DFT results

According to r²SCAN+U+rVV10, Rb3Mn2Br2Cl5 (#139) has an electron effective mass in the ab plane of 1.1 m_e and a c-axis electron effective mass of 25 m_e. At the r²SCAN with spin–orbit coupling level, LiY(BH4)4 (P-42m) shows a valence-band spin splitting of 0.00 meV and a conduction-band spin splitting of 32 meV. At the r²SCAN+rVV10 level, C15H13ClN2O3 (#2) shows a 2p-projected electron count per C site in the occupied bands of 2.7, a centroid of the occupied C 2p PDOS (E_VBM = 0) of -5.37 eV, a 1s-projected electron count per H site in the occupied bands of 0.6, a centroid of the occupied H 1s PDOS (E_VBM = 0) of -6.34 eV, a 2p-projected electron count per O site in the occupied bands of 4.5 and a centroid of the occupied O 2p PDOS (E_VBM = 0) of -4.50 eV. According to r²SCAN, Ba3Zn4Ge2 (#12) has a total magnetic moment per atom of 0.08 μB/atom. According to r²SCAN+rVV10, Nb3VTe6 (P6322) has a principal EFG component Vzz at the V site of 1.25 ×10²¹ V/m², an EFG asymmetry parameter η at the V site of 0.00, a V quadrupolar coupling constant CQ (absolute value) of 1.57 MHz, a highest-frequency V NQR line of 0.336 MHz, a principal EFG component Vzz at the Te site of 5.28 ×10²¹ V/m² and an EFG asymmetry parameter η at the Te site of 0.72. At the r²SCAN level, SrPd2As2 (#139) shows a ΔEf of -0.84 eV per atom. According to r²SCAN+rVV10, InZrS2 (#166) has a calculated energy gap of 0.00 eV. According to r²SCAN, Zr9V4S (#63) has a ΔEf of -0.23 eV per atom. According to r²SCAN+rVV10, Bi2SbTe3 (P-3m1) has a C11 of 75.2 GPa, a C12 of 20.6 GPa, a C13 of 21.2 GPa, a C33 of 33.6 GPa, a C44 of 25.0 GPa and a C14 of 13.4 GPa. At the r²SCAN+rVV10 level, Tl5PuSe4 (C2/m) shows a volume per atom of 30.8 Å³/atom. According to r²SCAN, Fe2CoGa (#123) has a bulk modulus B0 of 159 GPa. At the r²SCAN+rVV10 level, SrLaAuTeSe2 (#63) (remark: elastically unstable) shows a density of 6.69 g/cm³. According to r²SCAN, CaZrP (#129) has a principal EFG component Vzz at the Ca site of -2.57 ×10²¹ V/m², an EFG asymmetry parameter η at the Ca site of 0.00, a Ca quadrupolar coupling constant CQ (absolute value) of 2.53 MHz, a highest-frequency Ca NQR line of 0.543 MHz, a principal EFG component Vzz at the Zr site of 1.68 ×10²¹ V/m² and an EFG asymmetry parameter η at the Zr site of 0.00. At the r²SCAN level, Au2InGa (#11) shows a 4s-projected electron count per Ga site in the occupied bands of 1.4, an occupied Ga 4s band centre relative to EF of -6.05 eV, a 4p-projected electron count per Ga site in the occupied bands of 2.0 and an occupied Ga 4p band centre relative to EF of -4.22 eV. According to r²SCAN+rVV10, CaCuBi (#216) has a calculated band gap with SOC of 0.00 eV. At the r²SCAN+rVV10 level, BaAt2 (P-62m) shows a 5p-projected electron count per Ba site in the occupied bands of 6.0, a centroid of the occupied Ba 5p PDOS (E_VBM = 0) of -12.69 eV, a 6p-projected electron count per At site in the occupied bands of 5.7 and a centroid of the occupied At 6p PDOS (E_VBM = 0) of -1.36 eV. At the r²SCAN+rVV10 level, BiNi2Te2 (#194) shows a plasma frequency of 3.88 eV, an rms band velocity at the Fermi level of 4.87 ×10⁵ m/s, a resistivity–mean free path product (ρλ) of 16.6 ×10⁻¹⁶ Ω m², a minimum unscreened plasma frequency of 2.76 eV, an ωp,max of 4.33 eV and a ρ × λ (best axis) of 13.6 ×10⁻¹⁶ Ω m². According to r²SCAN+U, Ba2PtPuO6 (C2/m) has a total magnetic moment per atom of 0.20 μB/atom. At the r²SCAN+rVV10 level, NiInTe2 (#122) shows an electronic DOS at the Fermi energy of 0.53 per eV per atom. According to r²SCAN+rVV10, Cs3Rb2I5 (C2/m) has an energy separation ΔE to the next valence band of 0.00 eV. According to r²SCAN+U, bismuth nickel manganese oxide (Bi2NiMnO6) (#15) has a G-modulus of 71.1 GPa, an E of 182 GPa, a ν of 0.28, a density of 8.87 g/cm³, a bulk modulus (K) of 135 GPa and a universal anisotropy index (5G_V/GR + KV/KR − 6) of 0.10. At the r²SCAN level, CrCo2Os (Cmcm) shows a volume per atom of 11.9 Å³/atom. At the r²SCAN level, trinickel tetrasulfide (Ni3S4) (#12) shows a volume magnetization μ0M of 0.026 T and a spin polarisation P(EF) of 52 %. At the r²SCAN level, Y3Ir2PdIn3 (P-62m) shows a plasma frequency of 3.86 eV, an rms band velocity at the Fermi level of 4.46 ×10⁵ m/s, a resistivity–mean free path product (ρλ) of 16.6 ×10⁻¹⁶ Ω m², a minimum unscreened plasma frequency of 3.05 eV, an ωp,max of 5.11 eV and a ρ × λ (best axis) of 9.81 ×10⁻¹⁶ Ω m².